{"formula": "an isolated pair of neutral Ne and Te atoms", "case": "lowest electronic state found, classical scattering by the repulsive part of the potential, by centre-of-mass energy", "xc": "scalar-relativistic ωB97M-V", "remark": "not checked against measurements", "momentum-transport cross section for collisions at 100 eV [Å²]": 3.44, "momentum-transport cross section for collisions at 300 eV [Å²]": 2.11, "momentum-transport cross section for collisions at 1000 eV [Å²]": 1.03, "momentum-transport cross section for collisions at 3000 eV [Å²]": 0.483}
{"formula": "isolated S⁰–Bi⁰ atom pair", "case": "lowest electronic state found, classical scattering by the repulsive part of the potential, by centre-of-mass energy", "xc": "scalar-relativistic CCSD(T)", "remark": "not checked against measurements; less sure, as one determinant describes the pair poorly", "momentum-transport cross section for collisions at 3000 eV [Å²]": 0.763}
{"formula": "isolated Lu⁰–Ir⁰ atom pair", "case": "lowest electronic state found, classical scattering by the repulsive part of the potential, by centre-of-mass energy", "xc": "scalar-relativistic LDA", "remark": "not checked against measurements", "momentum-transport cross section for collisions at 100 eV [Å²]": 4.93, "momentum-transport cross section for collisions at 300 eV [Å²]": 3.43, "momentum-transport cross section for collisions at 1000 eV [Å²]": 2.11, "momentum-transport cross section for collisions at 3000 eV [Å²]": 1.26}
{"formula": "isolated Se⁰–Y⁰ atom pair", "case": "lowest electronic state found, classical scattering by the repulsive part of the potential, by centre-of-mass energy", "xc": "scalar-relativistic r2SCAN", "remark": "not checked against measurements", "momentum-transport cross section for collisions at 100 eV [Å²]": 4.70, "momentum-transport cross section for collisions at 300 eV [Å²]": 2.85, "momentum-transport cross section for collisions at 1000 eV [Å²]": 1.50, "momentum-transport cross section for collisions at 3000 eV [Å²]": 0.794}
{"formula": "isolated Nb⁰–In⁰ atom pair", "case": "lowest electronic state found, classical scattering by the repulsive part of the potential, by centre-of-mass energy", "xc": "scalar-relativistic LDA", "remark": "not checked against measurements", "momentum-transport cross section for collisions at 100 eV [Å²]": 5.17, "momentum-transport cross section for collisions at 300 eV [Å²]": 3.25, "momentum-transport cross section for collisions at 1000 eV [Å²]": 1.84, "momentum-transport cross section for collisions at 3000 eV [Å²]": 0.992}
{"formula": "isolated Ga⁰–Pd⁰ atom pair", "case": "lowest electronic state found, classical scattering by the repulsive part of the potential, by centre-of-mass energy", "xc": "scalar-relativistic LDA", "remark": "not checked against measurements", "momentum-transport cross section for collisions at 100 eV [Å²]": 4.27, "momentum-transport cross section for collisions at 300 eV [Å²]": 2.74, "momentum-transport cross section for collisions at 1000 eV [Å²]": 1.49, "momentum-transport cross section for collisions at 3000 eV [Å²]": 0.803}
{"formula": "isolated Ca⁰–Ta⁰ atom pair", "case": "lowest electronic state found, classical scattering by the repulsive part of the potential, by centre-of-mass energy", "xc": "scalar-relativistic r2SCAN", "remark": "not checked against measurements", "momentum-transport cross section for collisions at 100 eV [Å²]": 4.23, "momentum-transport cross section for collisions at 300 eV [Å²]": 2.63, "momentum-transport cross section for collisions at 1000 eV [Å²]": 1.44, "momentum-transport cross section for collisions at 3000 eV [Å²]": 0.754}
{"formula": "isolated Ne⁰–Cs⁰ atom pair", "case": "lowest electronic state found, classical scattering by the repulsive part of the potential, by centre-of-mass energy", "xc": "scalar-relativistic r2SCAN", "remark": "not checked against measurements", "momentum-transport cross section for collisions at 100 eV [Å²]": 3.62, "momentum-transport cross section for collisions at 300 eV [Å²]": 2.16, "momentum-transport cross section for collisions at 1000 eV [Å²]": 1.07}